Relaxed structures from a DFT study of an Al vacancy near the interface of Al2O3 on Al0.25Ga0.75N(0001)

They can include metastable forms and reference structures, such as a clean host or a free molecule. Learned potentials proposed many of the starting structures, and made any amorphous part.

A periodic cell (Al70Ga56H4N75O79, charge +1), relaxed in r2SCAN:
284
Lattice="11.4785 0 0 -0.4415 11.47 0 -0.3357 -0.4538 23.5157" pbc="T T T"
N 0.322 1.685 0.145
N 2.543 4.041 0.084
N 10.94 4.786 0.104
N 7.823 5.458 0.079
N 0.799 10.115 0.065
N 8.696 2.39 0.178
N 4.706 6.283 0.226
N 6.939 8.555 0.179
N 3.955 9.344 0.228
N 6.506 0.128 0.331
N 1.734 7.097 0.278
N 10.046 7.841 0.32
N 9.092 10.924 0.341
Ga 2.574 10.699 0.574
Al 5.063 1.354 0.681
Ga 2.135 2.228 0.729
Ga 10.471 2.998 0.768
Ga 7.395 3.708 0.819
Ga 1.21 5.259 0.815
Ga 9.57 5.991 0.806
Ga 6.543 6.738 0.804
Al 3.48 7.594 0.844
Ga 0.358 8.363 0.833
Ga 10.939 11.368 0.788
Al 8.248 0.716 0.893
Ga 4.254 4.497 0.88
Ga 8.676 9.081 0.903
Al 5.696 9.777 0.863
N 5.562 3.071 0.957
N 4.757 0.431 2.408
N 3.431 11.022 2.439
N 2.054 2.302 2.597
N 10.491 2.961 2.713
N 3.39 7.643 2.735
N 10.934 11.402 2.736
N 8.17 0.686 2.771
N 7.515 3.784 2.784
N 4.217 4.647 2.813
N 1.218 5.364 2.757
N 9.64 6.033 2.758
N 6.543 6.764 2.757
N 0.425 8.348 2.782
N 8.777 9.088 2.82
N 5.788 9.746 2.757
Ga 5.672 3.478 3.19
Al 6.541 -0.01 3.417
Ga 0.438 1.742 3.355
Ga 8.756 2.466 3.413
Ga 2.497 3.952 3.367
Ga 10.961 4.737 3.382
Ga 7.894 5.539 3.422
Ga 4.745 6.372 3.413
Al 1.695 7.064 3.397
Ga 10.084 7.785 3.4
Ga 7.045 8.498 3.447
Ga 4.012 9.329 3.436
Ga 9.123 10.907 3.407
Ga 0.485 10.066 3.542
N 5.641 3.193 5.157
N 6.521 0.149 5.258
N 0.311 1.725 5.312
N 8.791 2.455 5.348
N 2.525 3.975 5.312
N 10.927 4.704 5.343
N 4.806 6.333 5.348
N 1.672 7.039 5.286
N 10.053 7.834 5.342
N 3.849 9.378 5.33
N 9.179 10.835 5.348
N 3.39 0.87 5.439
N 7.824 5.55 5.353
N 7.016 8.548 5.387
N 0.819 10.119 5.372
Ga 5.119 1.417 5.859
Ga 2.128 2.157 5.934
Ga 7.403 3.713 5.897
Ga 4.309 4.485 5.858
Ga 11.384 -0.039 6
Ga 8.283 0.672 5.955
Al 10.518 2.955 5.962
Ga 1.225 5.243 5.965
Ga 9.621 6.015 5.952
Al 6.542 6.801 5.954
Ga 3.426 7.572 5.961
Ga 0.358 8.296 5.989
Al 8.754 9.081 5.96
Ga 5.647 9.849 5.97
Al 2.567 10.657 5.96
N 5.194 1.447 7.845
N 4.283 4.482 7.807
N 6.543 6.804 7.825
N 8.766 9.094 7.845
N -0.053 -0.054 7.938
N 8.295 0.693 7.897
N 2.049 2.234 7.949
N 10.504 2.902 7.868
N 7.44 3.693 7.851
N 1.257 5.228 7.936
N 9.629 6.009 7.882
N 3.437 7.611 7.894
N 0.351 8.307 7.912
N 5.593 9.863 7.893
N 2.562 10.562 7.862
Ga 5.635 3.224 8.435
Ga 4.765 6.28 8.417
Ga 6.505 0.196 8.512
Ga 3.405 0.918 8.458
Al 8.754 2.445 8.459
Al 2.581 3.96 8.473
Ga 10.92 4.712 8.517
Ga 7.847 5.51 8.471
Ga 1.685 7.043 8.533
Ga 10.062 7.787 8.532
Ga 6.976 8.61 8.467
Al 3.859 9.364 8.501
Ga 9.202 10.88 8.524
Al 0.343 1.692 8.556
Ga 0.814 10.089 8.563
N 8.784 2.464 10.342
N 4.773 6.274 10.333
N 5.615 3.269 10.372
N 2.667 3.981 10.389
N 7.822 5.53 10.416
N 6.949 8.689 10.393
N 3.865 9.403 10.387
N 6.471 0.198 10.472
N 3.379 0.882 10.459
N 0.306 1.675 10.502
N 10.887 4.692 10.485
N 1.697 7.025 10.499
N 10.069 7.759 10.469
N 0.849 10.042 10.519
N 9.218 10.881 10.463
Ga 7.414 3.71 10.909
Ga 1.247 5.191 10.894
Ga 5.127 1.507 11.007
Ga 2.099 2.219 11.037
Al 10.466 2.925 11.04
Al 4.394 4.558 10.978
Ga 6.508 6.853 10.961
Ga 3.502 7.589 10.982
Ga 8.753 9.106 11.014
Al 5.605 9.901 10.996
Ga 8.284 0.685 11.069
Al 2.56 10.6 11.1
Ga -0.057 -0.183 11.196
Ga 9.55 6.005 11.167
Ga 0.347 8.257 11.157
H 8.326 0.712 12.602
O 7.359 3.369 12.744
O 4.772 4.772 12.729
O 1.175 4.982 12.726
O 6.591 7.324 12.731
O 5.346 9.894 12.733
O 4.752 2.019 12.835
O 3.871 7.463 12.786
O 9.06 8.96 12.836
O 10.424 2.97 12.867
O 2.589 10.779 12.896
O 1.879 2.409 12.974
O 9.016 6.116 12.994
O -0.254 10.725 13.002
O 0.24 7.88 13.054
Al 5.707 3.392 13.592
Al 0.538 3.541 13.649
Al 8.146 7.639 13.553
Al 8.784 2.845 13.729
Al 5.314 8.281 13.69
Al 3.996 6.011 13.801
Al 0.849 6.375 13.774
Al 4.167 10.728 13.811
Al 3.334 2.163 13.955
Al 10.569 9.183 13.95
Al 1.144 11.154 14.174
O 8.696 1.286 14.623
O -0.354 5.383 14.608
O 2.409 6.17 14.657
O 5.561 0.388 14.796
O 4.133 3.571 14.789
Al 9.352 5.715 14.758
O 6.958 8.562 14.753
O 5.097 6.763 14.927
O 4.228 9.302 14.853
O 3.109 0.682 14.968
O 9.049 3.957 15.034
O 9.617 7.609 14.983
O 0.437 0.803 15.058
O 6.684 2.916 15.069
O 0.759 9.657 15.126
O 9.476 10.188 15.129
Al 10.164 0.438 15.251
Al 7.048 1.095 15.418
O 0.847 3.36 15.394
O 7.556 5.877 15.465
Al 7.994 9.545 15.839
Al 6.511 7.23 15.993
Al 7.525 4.159 16.117
Al 4.52 0.744 16.305
Al -0.122 4.749 16.324
Al 2.348 6.354 16.417
O 7.267 11.018 16.408
Al 0.52 1.939 16.52
Al 4.351 3.884 16.519
Al 4.023 9.032 16.537
O 10.295 1.278 16.781
O 9.743 5.7 16.832
O 2.512 8.101 16.751
Al 0.99 9.12 16.77
O 0.744 6.127 16.91
Al 9.65 7.481 16.88
O 6.136 1.346 17.023
O 3.795 2.275 17.02
O 7.99 8.169 16.978
O 5.937 4.512 17.095
O 5.318 7.975 17.211
O 3.268 5.109 17.275
O 10.812 8.775 17.303
O 3.936 10.669 17.284
O -0.224 3.411 17.546
O 8.461 3.714 17.65
Al 7.15 0.298 17.916
Al 9.59 2.393 17.943
O 1.512 1.318 17.959
O 1.57 9.823 18.363
Al 9.066 5.262 18.545
Al 3.095 2.196 18.611
O 8.453 1.132 18.663
Al 5.903 4.648 18.871
O 9.717 7.141 18.882
Al 5.066 7.614 18.925
Al 10.239 9.19 18.968
Al 1.472 -0.095 19.09
O 5.882 10.729 19.085
O 2.089 3.59 19.175
Al 2.928 5.23 19.201
O 8.653 10.03 19.225
Al 4.063 10.589 19.183
O -0.671 10.921 19.163
O 4.819 3.263 19.295
Al 0.25 3.381 19.332
O 4.659 5.947 19.253
O 3.736 8.743 19.276
O 1.68 6.572 19.358
O 3.393 0.59 19.457
O 10.551 2.058 19.475
O 10.612 4.845 19.503
Al 1.937 8.373 19.517
Al 9.812 0.398 19.565
O 7.492 5.134 19.556
Al -0.188 6.58 19.69
Al 7.077 9.624 19.736
O 6.487 8.021 19.809
O 0.11 8.448 19.958
O 1.573 -0.323 20.975
Al 5.194 2.903 20.981
O 3.051 5.058 21.12
O 3.974 10.551 21.149
O 0.556 3.539 21.203
O 9.225 0.534 21.293
O 2.04 8.61 21.344
O 6.593 1.993 21.36
O 3.529 2.295 21.422
Al 3.192 0.432 21.453
O 8.893 3.742 21.463
O 5.742 4.611 21.461
Al 7.55 5.015 21.521
O 10.815 6.284 21.457
O 7.203 9.671 21.512
O 8.005 6.808 21.606
O 4.817 7.537 21.603
O 10.003 9.203 21.634
Al 0.456 9.532 21.593
Al 2.258 3.59 21.737
Al 10.574 4.452 21.702
Al 6.621 7.971 21.748
Al 8.267 2.034 21.808
Al 4.451 5.795 21.877
Al 3.68 8.929 21.855
Al 9.617 7.448 22.006
Al 8.717 10.397 22.033
H -0.042 1.207 22.64
H 6.201 -0.348 22.819
H 1.364 6.659 22.772
N 3.103 0.492 23.379

A periodic cell (Al70Ga56H4N75O79, charge +1), relaxed in r2SCAN:
284
Lattice="11.4785 0 0 -0.4415 11.47 0 -0.3357 -0.4538 23.5157" pbc="T T T"
N 3.465 0.791 0.097
N 5.56 3.128 0.129
N 10.943 4.763 0.123
N 7.827 5.466 0.081
N 0.777 10.041 0.068
N 8.728 2.378 0.178
N 2.531 3.934 0.184
N 4.709 6.26 0.202
N 6.899 8.588 0.196
N 0.401 1.661 0.276
N 1.723 7.03 0.268
N 10.009 7.813 0.328
N 3.93 9.288 0.261
N 9.098 10.915 0.347
N 6.488 0.175 0.401
Ga 7.34 3.691 0.708
Al 5.092 1.437 0.801
Ga 2.244 2.11 0.807
Ga 10.487 2.977 0.768
Ga 4.328 4.453 0.793
Ga 1.212 5.208 0.816
Ga 9.557 5.967 0.812
Ga 6.532 6.749 0.78
Al 3.473 7.525 0.832
Ga 0.328 8.292 0.835
Ga 2.523 10.517 0.838
Ga 10.951 11.309 0.804
Al 8.262 0.709 0.905
Ga 8.65 9.076 0.899
Al 5.637 9.823 0.867
N 10.582 2.917 2.727
N 7.4 3.703 2.711
N 4.338 4.538 2.749
N 6.529 6.81 2.737
N 3.376 7.529 2.716
N -0.472 11.338 2.746
N 8.183 0.679 2.784
N 4.923 1.444 2.85
N 1.252 5.248 2.768
N 9.614 5.984 2.768
N 0.373 8.248 2.772
N 8.704 9.094 2.816
N 5.576 9.906 2.751
N 2.42 2.081 2.877
Ga 3.745 9.374 3.275
Ga 0.916 10.055 3.299
Al 6.426 0.169 3.389
N 3.483 1.102 3.408
Ga 0.438 1.633 3.396
Ga 8.753 2.46 3.37
Ga 5.625 3.256 3.371
Ga 2.615 4.008 3.399
Ga 10.957 4.721 3.394
Ga 7.831 5.502 3.365
Ga 4.763 6.322 3.364
Al 1.671 7.009 3.365
Ga 10.05 7.794 3.377
Ga 6.923 8.595 3.404
Ga 9.168 10.884 3.39
N 3.452 1.034 5.029
N 3.828 9.43 5.234
N 6.522 0.206 5.257
N 0.34 1.741 5.322
N 8.8 2.493 5.32
N 5.67 3.283 5.306
N 2.565 4.042 5.326
N 10.937 4.721 5.348
N 7.823 5.576 5.315
N 4.804 6.364 5.315
N 1.667 7.057 5.258
N 10.041 7.863 5.324
N 6.989 8.594 5.348
N 0.856 10.158 5.263
N 9.186 10.861 5.335
Al 2.564 10.684 5.819
Ga -0.069 -0.073 5.939
Ga 8.3 0.699 5.929
Ga 5.212 1.5 5.869
Ga 2.111 2.266 5.916
Ga 7.448 3.77 5.933
Ga 4.34 4.567 5.921
Ga 9.618 6.051 5.924
Al 6.542 6.839 5.915
Ga 3.423 7.62 5.899
Ga 0.36 8.358 5.907
Al 8.741 9.108 5.924
Ga 5.625 9.888 5.9
Al 10.518 2.977 5.955
Ga 1.22 5.295 5.967
N 2.586 10.671 7.736
N 5.161 1.479 7.813
N 4.284 4.536 7.846
N 6.546 6.836 7.797
N 3.437 7.664 7.847
N 8.762 9.123 7.816
N 5.588 9.9 7.84
N -0.044 -0.029 7.893
N 8.296 0.728 7.88
N 2.079 2.257 7.888
N 10.513 2.926 7.859
N 7.458 3.725 7.877
N 1.259 5.256 7.93
N 9.631 6.039 7.862
N 0.362 8.352 7.857
Ga 5.643 3.268 8.438
Ga 4.768 6.344 8.417
Ga 6.971 8.648 8.438
Al 3.857 9.421 8.441
Ga 6.506 0.218 8.482
Ga 3.409 0.958 8.499
Al 0.347 1.71 8.528
Al 8.763 2.469 8.469
Al 2.585 4.003 8.478
Ga 10.915 4.744 8.512
Ga 7.853 5.553 8.475
Ga 1.687 7.088 8.501
Ga 10.072 7.824 8.5
Ga 0.829 10.129 8.506
Ga 9.208 10.905 8.496
N 8.787 2.484 10.35
N 4.773 6.308 10.332
N 3.857 9.444 10.34
N 6.464 0.228 10.442
N 5.614 3.291 10.37
N 2.661 4.001 10.384
N 7.821 5.559 10.418
N 10.073 7.783 10.445
N 6.945 8.723 10.369
N 9.226 10.904 10.44
N 3.377 0.914 10.462
N 0.318 1.702 10.477
N 10.885 4.716 10.478
N 1.701 7.054 10.471
N 0.865 10.07 10.473
Ga 7.417 3.736 10.922
Ga 1.244 5.224 10.89
Ga 5.134 1.535 11.025
Al 10.47 2.947 11.045
Al 4.393 4.586 10.982
Ga 6.511 6.888 10.956
Ga 3.501 7.627 10.969
Ga 8.756 9.128 11
Al 5.598 9.931 10.979
Ga 8.285 0.701 11.058
Ga 2.094 2.252 11.064
Ga 0.35 8.282 11.139
Al 2.561 10.623 11.1
Ga -0.047 -0.166 11.174
Ga 9.551 6.031 11.174
H 8.296 0.689 12.593
O 4.747 4.775 12.744
O 1.173 5.004 12.718
O 6.606 7.356 12.722
O 5.335 9.915 12.719
O 4.745 2.03 12.843
O 7.346 3.375 12.752
O 3.874 7.492 12.773
O 9.075 8.966 12.821
O 10.418 2.984 12.869
O 2.595 10.793 12.893
O 1.879 2.436 12.984
O 9.01 6.112 13.004
O 0.24 7.884 13.04
O -0.232 10.729 12.976
Al 5.699 3.397 13.626
Al 8.165 7.652 13.557
Al 8.771 2.852 13.748
Al 0.521 3.577 13.672
Al 5.328 8.3 13.692
Al 3.99 6.043 13.797
Al 0.842 6.384 13.785
Al 4.169 10.742 13.827
Al 10.583 9.197 13.942
Al 3.328 2.17 13.981
Al 1.149 11.156 14.183
O 8.7 1.28 14.621
O -0.354 5.355 14.601
O 2.41 6.174 14.659
O 5.559 0.398 14.815
O 4.15 3.545 14.837
Al 9.339 5.7 14.791
O 6.971 8.563 14.758
O 5.107 6.78 14.912
O 4.245 9.31 14.861
O 3.112 0.683 14.982
O 9.6 7.594 14.989
O 0.447 0.8 15.06
O 6.692 2.911 15.087
O 9.038 3.949 15.057
O 0.755 9.649 15.121
O 9.485 10.19 15.117
Al 10.174 0.443 15.26
Al 7.055 1.086 15.438
O 0.862 3.352 15.407
O 7.525 5.844 15.531
Al 8.011 9.542 15.848
Al 6.512 7.231 16.01
Al 7.505 4.132 16.185
Al 4.524 0.745 16.348
Al -0.115 4.735 16.338
Al 2.357 6.343 16.43
O 7.279 11.011 16.418
Al 4.031 9.021 16.549
Al 0.556 1.924 16.554
Al 4.35 3.86 16.581
O 2.516 8.095 16.74
O 10.316 1.27 16.789
O 9.749 5.682 16.829
Al 0.989 9.108 16.774
O 0.743 6.133 16.896
Al 9.645 7.463 16.907
O 6.153 1.335 17.042
O 7.988 8.168 16.987
O 3.814 2.259 17.115
O 5.927 4.41 17.236
O 5.305 7.932 17.228
O 3.269 5.106 17.303
O 10.807 8.766 17.306
O 3.949 10.653 17.299
O -0.203 3.401 17.561
O 8.489 3.69 17.673
Al 7.161 0.284 17.94
O 1.524 1.308 17.997
Al 9.611 2.371 17.96
O 1.565 9.792 18.374
Al 9.071 5.234 18.566
O 8.483 1.099 18.669
Al 3.227 2.197 18.775
O 9.717 7.102 18.88
Al 5.056 7.56 18.948
Al 10.265 9.192 18.978
Al 1.513 -0.103 19.111
Al 5.878 4.515 19.053
O 5.891 10.701 19.097
O 2.097 3.565 19.217
O 8.672 10.007 19.23
Al 4.076 10.556 19.212
O -0.639 10.907 19.191
Al 0.274 3.347 19.347
Al 2.911 5.194 19.256
O 4.637 5.894 19.338
O 3.737 8.715 19.283
O 1.678 6.539 19.382
O 3.385 0.508 19.49
O 10.56 2.043 19.491
O 4.772 3.151 19.538
O 10.632 4.82 19.523
Al 1.937 8.346 19.529
Al 9.841 0.377 19.578
O 7.512 5.096 19.587
Al -0.191 6.557 19.706
Al 7.093 9.594 19.733
O 6.478 8 19.817
O 0.107 8.415 19.964
O 1.566 -0.367 21.044
O 0.544 3.494 21.245
O 3.026 4.986 21.203
O 3.977 10.51 21.219
O 9.29 0.512 21.31
O 6.693 1.943 21.27
Al 5.204 2.808 21.391
O 5.776 4.622 21.443
O 2.033 8.562 21.354
O 3.403 2.15 21.501
O 8.915 3.738 21.486
Al 7.569 5.015 21.518
O 10.802 6.269 21.474
O 7.212 9.664 21.51
Al 3.168 0.329 21.57
O 7.987 6.816 21.617
O 4.805 7.528 21.613
O 9.999 9.174 21.64
Al 0.455 9.484 21.624
Al 10.579 4.439 21.71
Al 8.323 2.012 21.79
Al 2.229 3.505 21.799
Al 4.458 5.774 21.844
Al 6.602 7.977 21.757
Al 3.654 8.893 21.902
Al 9.599 7.433 22.015
Al 8.728 10.378 22.036
H 0.127 1.215 22.77
H 1.347 6.587 22.762
H 6.143 -0.23 22.888

A periodic cell (Al70Ga56H4N75O79, charge +1), relaxed in r2SCAN:
284
Lattice="11.4785 0 0 -0.4415 11.47 0 -0.3357 -0.4538 23.5157" pbc="T T T"
N 5.597 3.161 0.018
N 3.524 0.802 0.102
N 10.965 4.766 0.122
N 7.856 5.477 0.061
N 0.815 10.048 0.074
N 8.753 2.378 0.158
N 2.543 3.91 0.206
N 4.725 6.252 0.2
N 6.93 8.572 0.18
N 6.573 0.128 0.279
N 0.429 1.66 0.299
N 1.743 7.023 0.273
N 10.042 7.816 0.321
N 3.956 9.28 0.253
N 9.143 10.902 0.329
Al 5.233 1.433 0.746
Ga 7.367 3.703 0.681
Ga 2.28 2.079 0.825
Ga 10.501 2.982 0.757
Ga 4.349 4.432 0.773
Ga 1.23 5.202 0.822
Ga 9.579 5.975 0.804
Ga 6.551 6.743 0.767
Al 3.494 7.522 0.831
Ga 0.356 8.299 0.834
Al 5.675 9.821 0.838
Ga 2.573 10.532 0.818
Ga 10.977 11.305 0.806
Al 8.303 0.697 0.876
Ga 8.674 9.072 0.886
N 5.378 1.467 2.597
N 10.552 2.952 2.72
N 7.436 3.755 2.682
N 4.32 4.486 2.738
N 6.524 6.802 2.727
N 3.388 7.53 2.718
N 5.612 9.901 2.725
N 8.289 0.657 2.76
N 1.249 5.259 2.778
N 9.627 6.008 2.763
N 0.387 8.269 2.775
N 8.715 9.083 2.806
N -0.456 11.342 2.755
N 2.306 2.036 3.017
Al 6.5 0.199 3.302
Ga 8.726 2.468 3.34
Ga 5.663 3.188 3.288
Ga 4.763 6.292 3.345
Ga 3.779 9.39 3.258
Ga 0.931 10.072 3.309
Ga 0.291 1.648 3.434
Ga 2.594 4.032 3.436
Ga 10.946 4.742 3.397
Ga 7.842 5.516 3.352
Al 1.677 7.025 3.364
Ga 10.061 7.804 3.374
Ga 6.925 8.59 3.385
Ga 9.19 10.865 3.383
N 3.089 1.077 3.629
N 3.197 1.07 5.009
N 6.494 0.201 5.213
N 3.807 9.445 5.228
N 8.754 2.498 5.304
N 5.619 3.265 5.261
N 7.796 5.574 5.309
N 4.782 6.356 5.303
N 1.646 7.072 5.259
N 10.02 7.863 5.324
N 6.969 8.591 5.337
N 0.82 10.16 5.278
N 9.162 10.854 5.336
N 0.252 1.749 5.351
N 2.524 4.067 5.352
N 10.908 4.729 5.354
Ga 5.23 1.496 5.844
Ga 8.277 0.7 5.912
Ga 7.404 3.769 5.911
Ga 4.317 4.561 5.913
Ga 9.586 6.056 5.925
Al 6.518 6.838 5.903
Ga 3.409 7.62 5.889
Ga 0.331 8.359 5.912
Al 8.716 9.105 5.922
Ga 5.61 9.891 5.878
Al 2.518 10.646 5.856
Ga 11.37 -0.076 5.961
Ga 1.991 2.329 5.974
Al 10.451 2.996 5.969
Ga 1.183 5.325 5.979
N 5.115 1.475 7.78
N 4.254 4.535 7.84
N 6.518 6.837 7.789
N 3.413 7.666 7.841
N 8.735 9.124 7.815
N 5.562 9.901 7.825
N 2.553 10.669 7.751
N -0.076 -0.026 7.909
N 8.262 0.731 7.869
N 2.029 2.271 7.918
N 10.471 2.935 7.869
N 7.418 3.724 7.862
N 1.227 5.266 7.939
N 9.599 6.042 7.863
N 0.333 8.355 7.862
Ga 5.608 3.267 8.43
Ga 4.743 6.344 8.413
Ga 6.943 8.648 8.431
Al 3.837 9.419 8.442
Ga 6.473 0.215 8.47
Ga 3.369 0.963 8.498
Al 0.3 1.715 8.55
Al 8.723 2.471 8.469
Al 2.555 4.016 8.489
Ga 10.882 4.752 8.521
Ga 7.821 5.552 8.469
Ga 1.662 7.096 8.506
Ga 10.042 7.825 8.503
Ga 0.793 10.129 8.521
Ga 9.171 10.906 8.499
N 8.758 2.485 10.349
N 4.75 6.308 10.328
N 3.834 9.445 10.338
N 6.432 0.23 10.427
N 5.587 3.289 10.361
N 2.638 4.006 10.389
N 7.795 5.559 10.414
N 10.048 7.785 10.447
N 6.919 8.726 10.363
N 9.196 10.907 10.443
N 3.349 0.918 10.457
N 0.287 1.704 10.49
N 10.859 4.72 10.483
N 1.679 7.059 10.473
N 0.838 10.072 10.48
Ga 7.389 3.737 10.921
Ga 1.219 5.229 10.893
Ga 5.106 1.536 11.024
Al 4.37 4.587 10.985
Ga 6.488 6.891 10.954
Ga 3.48 7.629 10.972
Ga 8.729 9.129 11.003
Al 5.574 9.934 10.977
Ga 8.251 0.703 11.058
Ga 2.067 2.256 11.069
Al 10.441 2.951 11.051
Ga 0.325 8.282 11.144
Al 2.538 10.625 11.099
Ga -0.075 -0.164 11.184
Ga 9.525 6.032 11.177
H 8.24 0.682 12.591
O 7.328 3.379 12.75
O 4.734 4.775 12.744
O 1.162 5.007 12.717
O 6.595 7.363 12.718
O 5.319 9.925 12.716
O 4.729 2.03 12.842
O 3.865 7.496 12.771
O 9.062 8.965 12.82
O 10.398 2.987 12.871
O 2.581 10.794 12.89
O 1.867 2.439 12.985
O 8.996 6.111 13.007
O 0.228 7.882 13.04
O -0.249 10.727 12.979
Al 5.687 3.394 13.632
Al 8.153 7.651 13.558
Al 0.505 3.582 13.674
Al 5.319 8.309 13.693
Al 8.751 2.856 13.755
Al 3.984 6.048 13.796
Al 0.836 6.384 13.788
Al 4.154 10.754 13.833
Al 10.571 9.191 13.948
Al 3.314 2.172 13.987
Al 1.141 11.152 14.18
O 8.698 1.277 14.614
O -0.359 5.35 14.598
O 2.406 6.174 14.657
O 5.559 0.402 14.816
O 4.152 3.539 14.842
Al 9.334 5.701 14.798
O 6.967 8.564 14.758
O 5.103 6.785 14.908
O 4.239 9.316 14.861
O 3.115 0.676 14.978
O 9.6 7.597 14.986
O 0.449 0.8 15.055
O 6.697 2.91 15.084
O 9.033 3.951 15.059
O 0.754 9.645 15.117
O 9.482 10.19 15.118
Al 10.174 0.445 15.255
Al 7.058 1.083 15.44
O 0.864 3.351 15.403
O 7.521 5.844 15.53
Al 8.011 9.542 15.85
Al 6.511 7.231 16.009
Al 7.504 4.132 16.193
Al -0.112 4.734 16.338
Al 4.529 0.747 16.355
Al 2.359 6.341 16.431
O 7.28 11.012 16.417
Al 0.562 1.922 16.555
Al 4.357 3.858 16.589
Al 4.034 9.022 16.55
O 2.52 8.093 16.737
O 10.319 1.271 16.783
O 9.751 5.684 16.821
Al 0.996 9.109 16.771
O 0.743 6.133 16.892
Al 9.65 7.466 16.912
O 6.161 1.338 17.044
O 7.99 8.166 16.986
O 3.821 2.257 17.122
O 5.934 4.406 17.246
O 5.308 7.932 17.224
O 3.275 5.106 17.299
O 10.813 8.769 17.299
O 3.961 10.652 17.299
O -0.197 3.399 17.558
O 8.499 3.689 17.671
Al 7.169 0.287 17.943
O 1.527 1.306 17.991
Al 9.62 2.371 17.959
O 1.578 9.792 18.367
Al 9.087 5.233 18.563
O 8.497 1.095 18.665
Al 3.261 2.206 18.797
O 9.734 7.098 18.872
Al 5.066 7.556 18.944
Al 10.289 9.194 18.976
Al 1.533 -0.1 19.106
Al 5.891 4.515 19.073
O 5.908 10.693 19.094
O 2.109 3.564 19.212
O 8.694 10.004 19.215
Al 4.092 10.555 19.213
O -0.618 10.907 19.195
Al 0.289 3.342 19.343
Al 2.925 5.188 19.259
O 4.643 5.894 19.335
O 3.75 8.714 19.278
O 1.698 6.536 19.376
O 3.4 0.505 19.482
O 10.57 2.044 19.488
O 4.779 3.156 19.547
O 10.653 4.819 19.516
Al 1.953 8.344 19.522
Al 9.858 0.375 19.57
O 7.535 5.102 19.577
Al -0.17 6.553 19.696
Al 7.116 9.582 19.716
O 6.495 7.99 19.805
O 0.129 8.409 19.951
O 1.588 -0.369 21.045
O 6.729 1.964 21.224
O 0.56 3.487 21.246
O 3.039 4.977 21.213
O 3.991 10.505 21.209
O 9.312 0.506 21.3
O 2.051 8.557 21.349
Al 5.236 2.816 21.429
O 5.805 4.647 21.41
O 3.406 2.145 21.487
O 8.944 3.744 21.477
Al 7.599 5.022 21.503
O 10.834 6.267 21.468
O 7.25 9.649 21.492
Al 3.188 0.331 21.57
O 8.025 6.819 21.598
O 4.826 7.526 21.607
O 10.038 9.172 21.63
Al 0.481 9.485 21.623
Al 10.603 4.441 21.707
Al 6.63 7.967 21.744
Al 8.349 2.014 21.769
Al 2.243 3.492 21.808
Al 4.475 5.773 21.84
Al 3.674 8.888 21.893
Al 9.633 7.433 22.006
Al 8.76 10.371 22.021
H 6.273 -0.349 22.77
H 0.162 1.217 22.793
H 1.363 6.578 22.768
